Computed values

crystal  symmetry  system  theory  remark  result
(1 0 0) SrCoSi surface  P4/nmm  5.8-Å-thick slab  mBEEF  -  work function 2.75 eV
SrCaY4O8  Amm2  -  DFT-PBEsol  -  bulk modulus 128 GPa
Pd5Ag2Au  Cmmm  -  PET-MAD-S 1.6 (machine-learned potential)  -  volume 15.8 Å³/atom
MgLaSn2  I-42m  -  MGGAC  -  density of states within about 0.4 eV of the Fermi level 0.238 states/eV per atom
RbTlAu2I4  I222  -  PET-MAD-S 1.6 (machine-learned potential)  -  formation energy -0.79 eV/atom
(10-10) In2S surface  P31m  17.1-Å-thick slab  DFT-PBEsol  -  computed band gap 0.00 eV
Sn3Ge3Se5Te  P3m1  Sb_Sn defect (site 2 of 3), 1 out of 9  DFT-HSE06  doubtful: it includes the strain energy of another functional's geometry  substitution energy 1.25 eV
Cd8PS5Te2  P-42m  far pair  TM  doubtful: it includes the strain energy of another functional's geometry  interaction energy of the pair (negative for attraction) 0.095 eV